Simulation summary

formula, system, method, remark, result
Ti(CH2) surface species on an Al3Ti(110) slab with aluminum termination, -, RPBE//rev-vdW-DF2, the same calculation in rev-vdW-DF2 missed its lab check; the program warned about an electronic state, "E_form (ref. Ti(s), CH4(g), H2(g)) 1.31 eV"
interstitial O in amorphous InGaZnO4 of low density (4.75 g/cm³), "at a site where it rests at charge 0 as a peroxide ion, with O bonded to Ga at 1.94 Å, Zn at 2.21 Å, and O bonded to Ga at 2.05 Å, In at 2.21 Å, Fermi level at the conduction band minimum, against ½O2", HISS, "a learned potential made the glass; not checked against measurements, and a related check on crystals missed; one site in one model; includes a lasting rearrangement of the glass", E^f (q = -2) -2.60 eV
SiClF adsorbed on Si-terminated MnP-type RhSi(011) (axes b < a < c), -, RPBE//rev-vdW-DF2, the same calculation in rev-vdW-DF2 missed its lab check, "ΔE_form (ref. HF(g), SiH4(g), HCl(g), H2(g)) -2.40 eV"
near-interfacial O_i defect in an a-HfO2/a-InGaZn4O7 stack, "1.9 Å into the amorphous HfO2 from interface 1, bonded to 2 Hf + 1 O at charge +2, bonded to 4 Hf at charge -2, Fermi level at the VBM of amorphous InGaZn4O7, against O2 molecules", HISS, one site in one model; not converged with the cell's size; not checked against measurements, defect formation energy E_f for q = +2 -2.18 eV
CH2CCH adsorbed on the Al/Ir-terminated IrAl(110) surface, -, r2SCAN+rVV10//rev-vdW-DF2, the same calculation in rev-vdW-DF2 missed its lab check, formation energy ΔE_f with respect to gaseous CH4 and H2 2.98 eV
an N vacancy near the interface of Si2N2O on Si(001), "2.6 Å into the amorphous Si2N2O from interface 2, at a site bonded to 3 Si, Fermi level at the VBM of Si, against N2 molecules", hybrid DFT (HSE06), one site in one model; the defect moves or rebonds away from this site; a lower state of another sort isn't counted; not checked against measurements, defect formation energy E_f for q = 0 3.46 eV; defect formation energy E_f for q = -1 4.86 eV
one F atom replacing one O atom in amorphous In-Ga-Zn oxide (In:Ga:Zn atomic ratio 1:2:1), "at an O site originally bonded to Ga at 1.86 Å, In at 2.06 Å, In at 2.16 Å, Fermi level at the conduction band minimum, against ½F2 and ½O2", DFT (r2SCAN), a learned potential made the glass; not checked against measurements; one site in one model; may include the glass's own relaxation, E^f (q = +1) -0.78 eV
cyclo[C(CHCH)CHCHCHCH] adsorbed on Ir(111), -, RPBE//rev-vdW-DF2, the same calculation in rev-vdW-DF2 missed its lab check, formation energy ΔE_f with respect to gaseous CH4 and H2 8.32 eV